First-principles data

| crystal | symmetry | system | functional | remark | result |
|---|---|---|---|---|---|
| CCCCC(a) → CCCC(a) + C(a) on a tetragonal WSi2(112) slab terminated by Si | - | - | rev-vdW-DF2 | the saddle has no imaginary mode on a rigid slab | d(C–C) at the saddle point for the bond being cleaved 2.34 Å; net QTAIM charge on the adsorbate in the transition state -6.29 e; zero-point energy correction to the forward activation energy -0.11 eV |
| silicon | Fd-3m, No. 227 | ordered substitutional alloy with Ti occupying 1/16 of the Si sites, neutral Si15Ti cell of symmetry F-43m, in shear on (111) along [11-2], other stresses relaxed | r2SCAN | the structure may change to another form before the highest stress | change in volume when sheared to 28% strain -5.1 % |